Simulation summary

HSE06 ΔSCF on r2SCAN geometries run on diamond cubic Si (space group #227), pair made of a substitutional bismuth dopant and an interstitial hydrogen atom, charge 0, atom: Bi with 4 Si at 2.64 to 2.90 Å, part of the defect (remark: such values missed their lab check, which had only other elements; one k-point can split like atoms by about 0.3 eV; the frozen core may make Bi's shifts too large) finished: ΔEB(Bi 4f) relative to Bi_Si (q = +1) = -0.80 eV
HSE06 on r2SCAN geometries run on amorphous In-Ga-Zn-O (In:Ga:Zn = 2:1:3), Zn atom (bonded to 5 O; to 4 O without the defect; 2.99 Å from the defect) at an O vacancy holding one H (charge -1; as H on metal; the missing O was bonded to 2 In, 1 Ga and 1 Zn; nearest metals In at 2.1 Å, Zn at 2.1 Å, Ga at 2.1 Å, In at 2.2 Å and Zn at 3.3 Å) (remark: such values missed their lab check; a learned potential made the glass; metals trap two of the electrons, and in HSE06 such forms are almost never as stable as charge +1; includes a lasting rearrangement of the glass) finished: zinc-67 quadrupolar coupling C_Q = -23.5 MHz